Calculated properties

formula	space group	case	theory	remark	result
Cu2SiTe3	Cc	Tb on Cu's site, site 4a at 0 0.09 0	r2SCAN+rVV10 with HSE06 band edges	further charges may be stable	ZPL of the conduction-band-to-defect transition (initial charge state +2) 0.56 eV; Franck–Condon relaxation energy on electron trapping by the +2 charge state 0.29 eV; mean phonon energy Eph for capture of an electron by the +2 charge state 15 meV; Huang–Rhys factor S (lower bound, electron capture, q = +2) 19.5; classical energy barrier to non-radiative electron capture by the defect in charge state +2 0.06 eV
SrTeO3·H2O	P21/c	(100) surface, ending in H over O	r2SCAN+rVV10	-	surface formation energy 0.2 J/m^2
cubic ZnTe	-	Cr atom occupying a Zn lattice site (Cr_Zn), optimal growth conditions for forming the defect	r2SCAN+rVV10 with HSE06 band edges	further charges may be stable	formation energy (charge +2, Fermi level at VBM) 1.02 eV; formation energy (charge +1, Fermi level at VBM) 0.52 eV; formation energy (charge 0, Fermi level at VBM) 0.91 eV; formation energy (charge -1, Fermi level at VBM) 2.15 eV
AuAsSe	P21/c	-	r2SCAN+rVV10	-	calculated bandgap in the monolayer limit 1.07 eV; calculated lowest single-layer direct bandgap 1.50 eV; calculated energy gap of an isolated layer including spin–orbit effects 1.04 eV